| Formula | Symmetry | Method | Result |
|---|---|---|---|
| La2NiRh2Si3 | Amm2 | DFT (r2SCAN) | elastic stiffness C11 213 GPa; elastic stiffness C12 95.1 GPa; elastic stiffness C13 90.5 GPa; elastic stiffness C22 208 GPa; elastic stiffness C23 82.7 GPa; elastic stiffness C33 189 GPa |
| La4Zn3Al | No. 166 | DFT (r2SCAN) | elastic stiffness C11 89.6 GPa; elastic stiffness C12 31.4 GPa; elastic stiffness C13 23.5 GPa; elastic stiffness C33 97.8 GPa; elastic stiffness C44 22.5 GPa; elastic stiffness C14 -10.4 GPa |
| Zr8Fe2Zn | No. 12 | DFT (r2SCAN) | elastic stiffness C46 -7.1 GPa |
| KEuCr2O8 | No. 12 | DFT (r2SCAN) | elastic stiffness C44 15.3 GPa; elastic stiffness C55 9.3 GPa; elastic stiffness C66 7.1 GPa; elastic stiffness C15 -5.8 GPa; elastic stiffness C25 -5.7 GPa; elastic stiffness C35 -2.2 GPa |
| LaNiCuGa5 | No. 44 | DFT (r2SCAN) | elastic stiffness C11 156 GPa; elastic stiffness C12 73.3 GPa; elastic stiffness C13 45.9 GPa; elastic stiffness C22 181 GPa; elastic stiffness C23 65.0 GPa; elastic stiffness C33 152 GPa |
| Nb2V5W4 | P-1 | DFT (r2SCAN) | elastic stiffness C44 58.4 GPa; elastic stiffness C55 87.0 GPa; elastic stiffness C66 82.2 GPa; elastic stiffness C14 0.0 GPa; elastic stiffness C15 0.5 GPa; elastic stiffness C16 5.5 GPa |
| C18H20CuN6O8 | No. 2 | r²SCAN+rVV10 | elastic stiffness C11 30.9 GPa; elastic stiffness C12 11.2 GPa; elastic stiffness C13 25.6 GPa; elastic stiffness C22 26.9 GPa; elastic stiffness C23 26.0 GPa; elastic stiffness C33 152 GPa |
| C11H15N3O3 | No. 4 | r²SCAN+rVV10 | elastic stiffness C44 8.2 GPa; elastic stiffness C55 8.7 GPa; elastic stiffness C66 5.5 GPa; elastic stiffness C15 1.9 GPa; elastic stiffness C25 -1.9 GPa; elastic stiffness C35 0.6 GPa |
| CaY2Pd3Al3 | Amm2 | DFT (r2SCAN) | elastic stiffness C11 116 GPa; elastic stiffness C12 85.8 GPa; elastic stiffness C13 85.5 GPa; elastic stiffness C22 115 GPa; elastic stiffness C23 60.1 GPa; elastic stiffness C33 118 GPa |
| Ba3Ga3N5 | P-1 | DFT (r2SCAN) | elastic stiffness C45 2.5 GPa; elastic stiffness C46 -11.9 GPa; elastic stiffness C56 -6.0 GPa |
| SO2 | No. 41 | r²SCAN+rVV10 | elastic stiffness C44 2.6 GPa; elastic stiffness C55 6.0 GPa; elastic stiffness C66 15.3 GPa |
| Nb4GaC2S | No. 187 | DFT (r2SCAN) | elastic stiffness C11 321 GPa; elastic stiffness C12 89.7 GPa; elastic stiffness C13 153 GPa; elastic stiffness C33 293 GPa; elastic stiffness C44 139 GPa |